Calculated properties

crystal & symmetry & functional & result \\
\hline
Ca2ZnSb2 & Ibam & r²SCAN+rVV10 & interband contribution to ε_2 at 3 eV 15; interband contribution to ε_2 at 5 eV 8.1 \\
Sc3Ru3Sn2Si & P-62m & r2SCAN & interband contribution to ε_2 at 3 eV 23; interband contribution to ε_2 at 5 eV 8.6 \\
BaRhIn2 & Cmcm & r2SCAN & interband contribution to ε_2 at 3 eV 10; interband contribution to ε_2 at 5 eV 5.4 \\
La2CoPdN & P4/mmm & r2SCAN & interband contribution to ε_2 at 0.5 eV 35; interband contribution to ε_2 at 0.75 eV 30; interband contribution to ε_2 at 1 eV 28; interband contribution to ε_2 at 1.25 eV 24; interband contribution to ε_2 at 1.5 eV 17; interband contribution to ε_2 at 2 eV 17 \\
Ho2Al & Pnma & r2SCAN & interband contribution to ε_2 at 3 eV 13; interband contribution to ε_2 at 5 eV 5.2 \\
Y3Cu4Zn4 & Immm & r2SCAN & interband contribution to ε_2 at 3 eV 4.4; interband contribution to ε_2 at 5 eV 6.5 \\
Hf3Ni2Zn3 & P-62m & r2SCAN & interband contribution to ε_2 at 3 eV 16; interband contribution to ε_2 at 5 eV 7.8 \\
RbPtPb & C2/m & r2SCAN & interband contribution to ε_2 at 3 eV 7.7; interband contribution to ε_2 at 5 eV 5.1 \\
SrLaPd2In4 & Amm2 & r2SCAN & interband contribution to ε_2 at 0.5 eV 65; interband contribution to ε_2 at 0.75 eV 39; interband contribution to ε_2 at 1 eV 27; interband contribution to ε_2 at 1.25 eV 26; interband contribution to ε_2 at 1.5 eV 21; interband contribution to ε_2 at 2 eV 20 \\
Ca3Pt3In & Cmcm & r2SCAN & interband contribution to ε_2 at 3 eV 7.9; interband contribution to ε_2 at 5 eV 5.9 \\
YMg5Pt2 & Immm & r2SCAN & interband contribution to ε_2 at 3 eV 6.5; interband contribution to ε_2 at 5 eV 4.0 \\
Hf2NbSn & P4/mmm & r2SCAN & interband contribution to ε_2 at 0.5 eV 38; interband contribution to ε_2 at 0.75 eV 34; interband contribution to ε_2 at 1 eV 28; interband contribution to ε_2 at 1.25 eV 30; interband contribution to ε_2 at 1.5 eV 27; interband contribution to ε_2 at 2 eV 18 \\